Simulation summary

CdRh2Ba (space group R-3m, rhombohedral) / hybrid DFT (HSE06) / E_f -0.29 eV atom⁻¹